DFT results

NMe3 adsorbed on diamond(100)-(2×1), with one H on each dimer atom, molecularly adsorbed at 0.99 per nm² by RPBE-D3//r2SCAN+rVV10 (remark: not checked against measurements) => adsorbate binding energy Eb (more negative = stronger binding) -0.34 eV
product complex for the gas-phase protonolysis reaction Rh(CH₂CHCH₂)(CO)₂ + HI → RhI(CO)₂ + CH₃CHCH₂, spin singlet by ωB97X-D3(BJ) => distance between the Rh and C atoms whose bond is broken in the reaction 2.29 Å, Mayer bond order of the Rh–C bond broken in the reaction 0.83, distance between the H and I atoms whose bond is broken in the reaction 4.78 Å, Mayer bond order of the H–I bond broken in the reaction 0.00, separation of the rhodium and iodine atoms between which the reaction forms a bond 2.61 Å, Mayer bond order of the Rh–I bond formed in the reaction 0.77
amorphous Ga-Zn mixed oxide with a molar Ga-to-Zn ratio of 1:1, Zn atom (neighbours O at 1.94, 2.00, 2.04 and 2.44 Å; nearest metal Ga at 2.65 Å; 2.19 Å from the defect) at an O vacancy (charge +1; the missing O was bonded to 1 Ga and 2 Zn; nearest metals Ga at 1.5 Å, Zn at 2.1 Å, Zn at 2.2 Å, Ga at 2.9 Å and Ga at 3.2 Å) by HSE06 on r2SCAN geometries (remark: a learned potential made the glass; this form is never the stable one in HSE06) => Ns↑ − Ns↓ in the atom's PAW sphere 0.053 electrons, atomic p spin population (PAW sphere) 0.044 electrons, d-orbital spin population in the atom's PAW sphere 0.009 electrons
NiAl (space group Pm-3m), off-center F on Al's site by RPBE (remark: not checked against measurements) => formation energy above that of the most favorable F site, at the Ni-rich extreme where the formation energy of a native defect falls to zero 0.67 eV, formation energy above that of the most favorable F site, at the Al-rich extreme where the formation energy of a native defect falls to zero 2.48 eV, defect formation energy relative to the lowest-energy F site, with chemical potentials halfway between their extremes 1.57 eV
amorphous In-Ga mixed oxide with a molar In-to-Ga ratio of 1:1, O atom (bonded to 1 In and 2 Ga at 1.86 to 2.17 Å), defect-free, melt-quenched sample 4 by r²SCAN (remark: such values missed their lab check; a learned potential made the glass) => NQCC C_Q for ¹⁷O 4.04 MHz, quadrupolar asymmetry parameter ηQ 0.31
wurtzite indium nitride (space group P6₃mc, hexagonal), In-site Ru by DD-RSH-CAM (remark: an unsure finite-size correction; less sure for a partly filled d or f shell; this method missed its lab check) => E(+3/+2) - E_VBM 0.45 eV, E_CBM - E(+3/+2) 0.23 eV
single Ir adatom at a B-type step on Ir(111) with 50% Cu in the edge row, at every other site by transition-state theory on RPBE with r2SCAN+rVV10's prefactor (remark: the same calculation in r2SCAN+rVV10 missed its lab check on barriers; the adatom is metastable, as it's lower once it enters or rearranges the surface; the added element's arrangement is assumed) => rate constant k(25 °C) per path for terrace hops 94000 s⁻¹, rate constant k(100 °C) per path for terrace hops 2.9e+06 s⁻¹, rate constant k(250 °C) per path for terrace hops 1.5e+08 s⁻¹, rate constant k(400 °C) per path for terrace hops 1.3e+09 s⁻¹
amorphous In-Zn mixed oxide with a molar In-to-Zn ratio of 1:3, Zn atom (bonded to 4 O; 2.66 Å from the defect) at an O vacancy (charge 0; the missing O was bonded to 2 In and 1 Zn; nearest metals Zn at 1.6 Å, In at 1.9 Å, In at 2.3 Å, Zn at 2.7 Å and Zn at 3.1 Å) by r²SCAN (remark: not checked against measurements; a learned potential made the glass; it may ionize in a larger cell; with the core hole its sign may differ) => Zn 1s binding energy shift without final-state effects, relative to the Zn average in the defect-free film -0.07 eV, initial-state zinc 1s core-electron binding energy minus that of the same atom without the defect 0.25 eV
PH₃* → PH₂* + H* on the Al-terminated θ-CuAl₂(001) surface by rev-vdW-DF2 => length of the breaking P-H bond in the transition state 1.70 Å, absolute value of the transition-state imaginary frequency, frozen slab 837 1/cm, q_Bader(ads) at the TS -0.71 e, ΔE_ZPE‡ for the forward reaction -0.13 eV
Ti₂GeC MAX phase, at the r2SCAN equilibrium geometry by r2SCAN + Boltzmann transport with a constant mean free path (remark: this method missed its lab check) => nH(295 K) from the magnitude of the mean Hall coefficient 3.58 ×10²² cm⁻³, μH(295 K) per nm of mean free path 1.39 cm² V⁻¹ s⁻¹
wurtzite AlN alloyed with Ga at 16.7% of the cation sites, stress-free, single Al₄₀Ga₈N₄₈ special quasirandom structure, collective polarization reversal through the hexagonal-BN-like intermediate by r2SCAN+rVV10 => Ps = ΔP/2 along the c axis 135.5 μC/cm2, mean anion displacement between the two polarization states, relative to the cations 1.199 Å, path-averaged Z* per anion -2.97 e
the aqueous oxidation of the Si-Si bond of Si(SiH3)(OH)2-SiH3 (a cluster model of silicon) by H2O2, 3 further explicit waters, etchant at 1 mol/L, multistep oxidation by r2SCAN-D4/SMD//B3LYP-D4 (remark: this method missed its lab check; the change with temperature is unreliable) => log10 of the Eyring rate constant per bond (s⁻¹) at 80 °C and 1 M etchant 1.8
reaction TaCl₄(NSi₂H₆)(g) + e⁻ → TaCl₃(NSi₂H₆)⁻(g, rearranged) + Cl(g) by ωB97M-V//ωB97X-D3(BJ) (remark: not checked against measurements) => thermodynamic threshold energy at 0 K 1.81 eV
monoclinic Al1 Au1 (space group P2₁/m, monoclinic), random distribution of aluminum vacancies, 12% of Al sites, equivalent to 6.0 per 100 total lattice sites, no thermal vibrations, isotropic average by PBEsol + Kubo-Greenwood (remark: not checked against measurements; the perfect host distorts too; a cell changed shape, which a film might not allow) => ρ_res 42.4 μΩ cm, ρ_res/c (c = defect concentration) 7.1 μΩ cm per % of sites
HCl on the pristine SrO-terminated (001) surface of tetragonal SrTiO₃, coverage 0.83 per nm², reacted: split into Cl (on Sr) and H (on O), 1 Cl-H bond opened by RPBE-D3//r2SCAN+rVV10 (remark: not checked against measurements; the real surface's reconstruction is left out; other products may be lower) => ΔE_ads, reactive, from the gas phase (exothermic < 0) -2.65 eV
InGaZnO4 (space group P2/m), Li on Zn's site, Ga and Zn ordered in rows, charge +1, spin 1, about C1 symmetry, nucleus: Ga with 5 O at 1.85 to 2.10 Å, 1.98 Å from the atom with the most spin, mean of 2 alike by PBEsol on HSE06 geometries (remark: the isotropic part lacks core polarization) => A_iso(⁶⁹Ga) -24.4 MHz, b(⁶⁹Ga) (axial hf term, A∥ = a + 2b) -0.33 MHz
B at the Mo(110)/β-Si₃N₄(0001) coincidence interface, most stable interstitial site, one solute atom per 1.05 nm², matched at 15:2 surface cells, rotated by 19.5°, Si₃N₄ strained by 3.6% and 1.5% by r²SCAN (remark: not checked against measurements; an idealized interface, with no sites tried inside the Si3N4) => segregation energy relative to an interstitial site in bulk Mo (negative = favorable segregation) -1.54 eV
uncovered (110) face of molybdenum, C atom (bonded to H, O and C, and to Mo of the surface) of intact adsorbed benzaldehyde, θ = 0.89 nm⁻² by PBEsol ΔSCF on r2SCAN+rVV10 geometries (remark: its lab check passed, but had no case like this) => binding energy of the C 1s photoemission line (zero at the Fermi level, calibrated using one measured line) 285.81 eV
reaction CoCp(CO)* → Co(Cp)* + CO* on Co/Si-terminated CoSi2(110) by rev-vdW-DF2 => length of the breaking Co-C bond in the transition state 2.36 Å, absolute value of the transition-state imaginary frequency, frozen slab 135 1/cm, q_Bader(ads) at the TS -0.16 e, ΔE_ZPE‡ for the forward reaction -0.01 eV
the reaction Mo(NH3)F6* → Mo(NH3)F5* + F* on Mo/N-terminated β-Mo2N(001) by rev-vdW-DF2 (remark: this method puts whole depositions too far uphill) => surface reaction energy ΔE, each adsorbate in its own cell -0.83 eV
AlN(10-10), with one NH2 on each top Al and one H on each top N, band of the symmetric C-H stretch of CH3 bonded to Si (3 modes per cell) at the reacting site after the step N-H* + SiMe3(NMe2) → N-SiMe3* + HNMe2, 0.9 nm² cell by rev-vdW-DF2 (remark: the product may have lower forms) => intensity-weighted centroid of the harmonic frequencies 2926 1/cm
Cr–Fe pair (neutral atoms, isolated), lowest state identified, spin-unrestricted SCF by scalar-relativistic r2SCAN => ⟨S^2⟩ at 1.8 Å separation 4.03, ⟨S^2⟩ at 2 Å separation 4.68
amorphous Ga-Zn mixed oxide with a molar Ga-to-Zn ratio of 5:1, Ga atom (bonded to 4 O at 1.85 to 1.97 Å) (the lower in coupling of 2 such), defect-free, melt-quenched sample 2 by r²SCAN (remark: such values missed their lab check; a learned potential made the glass) => ⁷¹Ga QCC (C_Q) -24.0 MHz, quadrupolar asymmetry parameter ηQ 0.72
LuPdGa2 (space group Cmcm), r2SCAN structure, axes a < c < b by LAK + Boltzmann transport with a constant mean free path (remark: not checked against measurements) => transverse orbital magnetoresistance Δρ/ρ at Bλ = 100 T nm (averaged over three axes) 0.90 %, transverse orbital magnetoresistance Δρ/ρ at Bλ = 1000 T nm (averaged over three axes) 26 %, orbital LMR at B × MFP = 100 T nm (mean of three axes) 0.35 %, orbital LMR at B × MFP = 1000 T nm (mean of three axes) 10 %